{"compound": "*CH₃CH(CH₃)OH → *CH₃C(CH₃)OH + *H on CO*-precovered Rh(111), 9.9 CO* nm⁻²", "system": "1.01 nm² cell", "method": "rev-vdW-DF2", "remark": "the barrier may be too low, as DFT didn't follow the whole path", "breaking C-H bond distance at the TS [angstrom]": 1.62, "rigid-slab imaginary frequency at the first-order saddle point, given as a positive number [1/cm]": 496, "Bader charge on the adsorbate in the transition state (net) [e]": 0.50, "ΔZPE‡ (forward) [eV]": -0.17}